orthorhombic MgFeB3O7 (Cmme, no. 67) was studied in r²SCAN, where its total magnetic moment per atom equals 0.00 Bohr magnetons per atom.
Within WC, SbCrN (P4/nmm) is found to have a total magnetic moment per atom of 0.04 Bohr magnetons per atom.